DFT results

With HSE06+D3(BJ), we obtain for substitutional Se on the Te site (SeTe) in BeTe in R-3m (1 in 26) a calculated maximum bandgap in the neighbourhood of the Fermi energy of 2.542 eV and a calculated gap between the highest occupied and lowest unoccupied levels of 2.542 eV. When undoped BeTe (F-43m) is measured, the band gap is 2.8 eV. With DFT (PBEsol), we obtain for InGa3P3As in R3m a calculated maximum bandgap in the neighbourhood of the Fermi energy of 0.309 eV and a calculated gap between the highest occupied and lowest unoccupied levels of 0.309 eV. With PBEsol0, we obtain for substitutional Se on the O site (SeO) in Sr3GeO in Pnma (1 in 8) a calculated maximum bandgap in the neighbourhood of the Fermi energy of 1.800 eV and a calculated gap between the highest occupied and lowest unoccupied levels of 1.800 eV. Calculations on a neutral vacancy on the Cs sublattice (VCs) in CsCl2 in P-1 (30-atom cell) with hybrid DFT (HSE06) yield a calculated maximum bandgap in the neighbourhood of the Fermi energy of 2.098 eV, a total spin magnetic moment of the cell of 1 μ_B and a maximum local spin moment of 0.328 μ_B. With DFT (r2SCAN), we obtain for substitutional Pb on the Na site (PbNa) in Na2MgH4Se2O10 in P-1 (1 in 4) a calculated maximum bandgap in the neighbourhood of the Fermi energy of 1.314 eV and a calculated gap between the highest occupied and lowest unoccupied levels of 1.314 eV. Calculations on substitutional Cs on the Ba site (Cs_Ba) (7-fold site) in Ba3VO6 in Cmc21 (16.7% Cs) with hybrid DFT (HSE06) (remark: doubtful) yield a calculated maximum bandgap in the neighbourhood of the Fermi energy of 2.315 eV. Calculations on Ge substituting for Al in AlSBr in C2/m (1 in 12) with DD-r²SCANH (remark: doubtful) yield a calculated maximum bandgap in the neighbourhood of the Fermi energy of 2.062 eV. With DFT (PBEsol), we obtain for Eu substituting for La (site 1 of 2) in cubic La2O3 in Ia-3 (1 in 16) a calculated maximum bandgap in the neighbourhood of the Fermi energy of 2.277 eV and a calculated gap between the highest occupied and lowest unoccupied levels of 0.201 eV. As measured, La2O3 (C-form, Ia-3) has an optical gap of 5.6 eV (film, onset of strong absorption, UV absorption edge). Calculations on substitutional S on the O site (S_O) (2-fold site) in Sc2V2O7 in C2/m (3.57% S) with OFR2 yield a calculated maximum bandgap in the neighbourhood of the Fermi energy of 1.431 eV and a calculated gap between the highest occupied and lowest unoccupied levels of 0.469 eV. With GW (G0W0 from r²SCAN), we obtain for a neutral O vacancy (site 2 of 6) in ScZn3AlO6 in R3m (33-atom cell) a calculated maximum bandgap in the neighbourhood of the Fermi energy of 4.148 eV and a calculated gap between the highest occupied and lowest unoccupied levels of 4.148 eV. With hybrid DFT (HSE06), we obtain for CoBiAsO5 in P-1 a calculated maximum bandgap in the neighbourhood of the Fermi energy of 3.934 eV, a calculated gap between the highest occupied and lowest unoccupied levels of 3.934 eV and a maximum local spin moment of 2.698 μ_B. Calculations on CsCuS in Cmcm with DD-RSH-CAM yield a calculated maximum bandgap in the neighbourhood of the Fermi energy of 4.295 eV and a calculated gap between the highest occupied and lowest unoccupied levels of 4.295 eV. With BEEF-vdW, we obtain for Cd5STe4 in I-4m2 a calculated maximum bandgap in the neighbourhood of the Fermi energy of 0.642 eV and a calculated gap between the highest occupied and lowest unoccupied levels of 0.642 eV. With hybrid DFT (HSE06), we obtain for Se substituting for Br (next to 2 Ca and 1 Mn) in a sheet of Ca2MnBr6 (1 in 18) a calculated maximum bandgap in the neighbourhood of the Fermi energy of 2.672 eV, a calculated gap between the highest occupied and lowest unoccupied levels of 1.561 eV, a total spin magnetic moment of the cell of 14 μ_B and a maximum local spin moment of 4.584 μ_B. With hybrid DFT (HSE06), we obtain for Sn substituting for Ta in Ta2O5 in Cmmm (25% Sn) a calculated maximum bandgap in the neighbourhood of the Fermi energy of 2.022 eV, a calculated gap between the highest occupied and lowest unoccupied levels of 1.896 eV, a total spin magnetic moment of the cell of 1 μ_B and a maximum local spin moment of 0.756 μ_B. In experiments on undoped Ta2O5 (orthorhombic), the band gap is 4.1 eV. With r²SCAN0, we obtain for Cd2HgSeTe2 in P3m1 a calculated maximum bandgap in the neighbourhood of the Fermi energy of 1.374 eV and a calculated gap between the highest occupied and lowest unoccupied levels of 1.374 eV. Calculations on a neutral vacancy on the S sublattice (VS) (site 4 of 8) in Cd3Hg4ZnS8 in Pm (32-atom cell) with DFT (LDA) yield a calculated maximum bandgap in the neighbourhood of the Fermi energy of 0.996 eV and a calculated gap between the highest occupied and lowest unoccupied levels of 0.996 eV. Calculations on a neutral Te interstitial in Cd5HgSeTe5 in P3m1 (36-atom cell) with r²SCAN+rVV10 yield a calculated maximum bandgap in the neighbourhood of the Fermi energy of 0.605 eV and a calculated gap between the highest occupied and lowest unoccupied levels of 0.605 eV. Calculations on GaAl3P4 in Pmm2 (under -0.75% of biaxial strain in the (100) plane ({110} on the underlying cubic axes)) with PBEsol0 yield a calculated maximum bandgap in the neighbourhood of the Fermi energy of 2.749 eV and a calculated gap between the highest occupied and lowest unoccupied levels of 2.749 eV. Calculations on substitutional Si on the C site (SiC) in Y2CI2 in R-3m (1 in 7) with HSE06+D3(BJ) yield a calculated maximum bandgap in the neighbourhood of the Fermi energy of 0.922 eV and a calculated gap between the highest occupied and lowest unoccupied levels of 0.922 eV. With DD-r²SCANH, we obtain for a neutral Tl-on-Rb antisite in Rb2NaTlF6 in Fm-3m (40-atom cell) a calculated maximum bandgap in the neighbourhood of the Fermi energy of 7.820 eV and a calculated gap between the highest occupied and lowest unoccupied levels of 7.820 eV. With hybrid DFT (HSE06), we obtain for substitutional H on the O site (HO) in rhombohedral LaGaO3 in R-3c (1 in 18) (remark: doubtful: the k-mesh, or the interpolation on it, may be too coarse) a calculated maximum bandgap in the neighbourhood of the Fermi energy of 4.330 eV. When undoped LaGaO3 (orthorhombic perovskite, Pnma) is measured, the band gap is 4.4 eV. Calculations on substitutional Al on the vanadium site (Al_V) in VOF2 in Cc (1 in 8) with hybrid DFT (HSE06) (remark: doubtful) yield a calculated maximum bandgap in the neighbourhood of the Fermi energy of 2.348 eV. With AM05, we obtain for a neutral F vacancy in CsSnF2Br in Cm (35-atom cell) a calculated maximum bandgap in the neighbourhood of the Fermi energy of 1.732 eV and a calculated gap between the highest occupied and lowest unoccupied levels of 0.803 eV.